Calculations on neutral V(Pb) in scandium lead zirconium oxide Sc2PbZrO6 (Pmn21, No. 31) (40-atom cell, from the pure elements) with r2SCAN+SOC yield a formation enthalpy of 3.04 eV.

With r2SCAN+rVV10, we obtain for a neutral He interstitial in K3AuSn4 (Pmmn) (32-atom cell, from the pure elements) a formation enthalpy of 0.23 eV.

Calculations on a neutral Sn interstitial in Ag12InSn3 (P4/mmm) (32-atom cell, from the pure elements) with PBEsol (remark: doubtful) yield a formation enthalpy of 2.95 eV.

With r2SCAN, we obtain for neutral V(Se) (site 5 of 5) in NbMo3S3Se5 (Cm, No. 8) (24-atom cell, from the pure elements) (remark: doubtful: it includes the strain energy of another functional's geometry) a formation enthalpy of 2.95 eV.

With PBEsol, we obtain for a neutral Ba vacancy in BaSr2Ca4 (P3m1) (28-atom cell, from the pure elements) a formation enthalpy of 0.96 eV.

With PBEsol, we obtain for a neutral Au-on-Ge antisite (site 2 of 3) in Ca2Ir3AuGe4 (P-4m2) (30-atom cell, from the pure elements) a formation enthalpy of 1.43 eV.

With OFR2, we obtain for a neutral Sc vacancy (site 2 of 3) in Sc2Se3 (P-31c) (40-atom cell, Se-rich) (remark: doubtful: it includes the strain energy of another functional's geometry) a formation enthalpy of 2.33 eV.

With HSE06, we obtain for neutral Al(Pt) (site 2 of 3) in yttrium platinum aluminum germanide Y2Pt4Al3Ge (P-4m2, No. 115) (30-atom cell, from the pure elements) (remark: doubtful: it includes the strain energy of another functional's geometry) a formation enthalpy of 1.69 eV.

Calculations on a neutral S vacancy (site 2 of 3) in NaAlP2S6 (Fdd2) (40-atom cell, from the pure elements) with HSE06 (remark: doubtful: it includes the strain energy of another functional's geometry) yield a formation enthalpy of 1.50 eV.

Calculations on a neutral La-on-Pt antisite (site 1 of 2) in La5Pt2Sn (Fmmm) (32-atom cell, from the pure elements) with mBEEF (remark: doubtful: it includes the strain energy of another functional's geometry) yield a formation enthalpy of 3.50 eV.

Calculations on neutral V(Sc) (site 4 of 4) in scandium indium aluminum nitride Sc4In2AlN7 (Cm, No. 8) (42-atom cell, from the pure elements) with r2SCAN+D3(BJ)-ATM yield a formation enthalpy of 9.77 eV.

With r2SCAN+SOC, we obtain for neutral Bi(i) in La4BiAsSe2 (P2/m, No. 10) (32-atom cell, from the pure elements) (remark: doubtful: it includes the strain energy of another functional's geometry) a formation enthalpy of 3.08 eV.